- tetragonal VTa2NbC4 (space group I-4m2, No. 119), neutral antisite vanadium on the Ta sublattice (site 1 of 2), 32 atoms/cell: r2SCAN electronic DOS in a window of about ±0.4 eV centered on the Fermi energy 0.415 states/eV per atom
- cubic MgScPdNi (space group F-43m, No. 216), neutral antisite Sc on the Mg sublattice, 32 atoms/cell: HSE06 electronic DOS in a window of about ±0.4 eV centered on the Fermi energy 0.499 states/eV per atom
- tetragonal V2CoNi5 (space group I4/mmm, No. 139): BEEF-vdW electronic DOS in a window of about ±0.4 eV centered on the Fermi energy 1.117 states/eV per atom, spin polarization near EF 36.59 %, maximum site-projected spin moment 0.610 Bohr magnetons
- tetragonal ordered Ba0.75Sr0.25Mg (space group P4/mmm, No. 123): PBEsol electronic DOS in a window of about ±0.4 eV centered on the Fermi energy 0.953 states/eV per atom
- monoclinic In4HgTe3 (space group P2/c, No. 13): PBEsol electronic DOS in a window of about ±0.4 eV centered on the Fermi energy 0.359 states/eV per atom, Hill-averaged shear modulus GH 11.76 GPa, Hill-averaged Young's modulus 32.11 GPa, Poisson's ratio (Hill) 0.365, vL (polycrystal) 2.715 km/s, shear sound speed (polycrystalline) 1.251 km/s
- cubic Nb2Ru6B (space group Fm-3m, No. 225), Ti at the Nb position, 1-in-8 replacement: HSE06 (remark: doubtful: the average over energy may be far from the value at the Fermi level itself, and can even change the other way) electronic DOS in a window of about ±0.4 eV centered on the Fermi energy 0.408 states/eV per atom
- monoclinic zirconium tritelluride (space group P2_1/m, No. 11), Hf at the Zr position, 1-in-8 replacement: r2SCAN+D3(BJ) (remark: doubtful) electronic DOS in a window of about ±0.4 eV centered on the Fermi energy 0.272 states/eV per atom
- tetragonal Fe2ZnAl (space group P4/mmm, No. 123), neutral Zn vacancy, 32 atoms/cell: HSE06 electronic DOS in a window of about ±0.4 eV centered on the Fermi energy 0.348 states/eV per atom, spin polarization near EF -34.58 %, maximum site-projected spin moment 3.090 Bohr magnetons